Calculated properties

## monoclinic Ba2O2Sc2Te3 (No. 12)
PBEsol results
remark: doubtful
directionally averaged hole effective mass (harmonic mean): 0.315 mₑ

## Cd3Zn3S4Se2 (P1), neutral Se-on-S antisite (site 1 of 2), 36-atom cell, from the pure elements
PBEsol+D3 results
remark: doubtful: it includes the strain energy of another functional's geometry
ΔEf: 0.3 eV

## TaSn4S5Se5 (Cm)
rVV10 results
V/N: 25 Å^3/atom

## orthorhombic O5RuW (No. 51), neutral O vacancy (next to 2 O, 1 Ru and 2 W), 28-atom cell
r²SCAN+rVV10 results
density of electronic states g(E) within roughly 0.4 eV on either side of the Fermi level: 0.234 states/eV per atom